Compound; System; Theory; Remark; Log10 of the uptake rate on Mo(110) over that on methoxylated cristobalite (150 °C); Log10 of the uptake rate on Mo(110) over that on methoxylated cristobalite (250 °C); Log10 of the uptake rate on Mo(110) over that on methoxylated cristobalite (350 °C)
bare Mo(110) versus α-cristobalite SiO2(101) with 4.9 OCH3 per nm²; initial uptake of Mo(CO)6 with no inhibitor, precursor pressure at the surface 10 Pa; transition-state theory on rev-vdW-DF2//r2SCAN+rVV10 (no better than guessing on published processes); "this method missed its lab check on sticking probabilities; first steps on ideal surfaces, not a film's selectivity; this approach missed its lab check on selectivity; uptake on Mo(110) may be too high; uptake on methoxylated cristobalite may be too low"; 17.8; 15.2; 13.4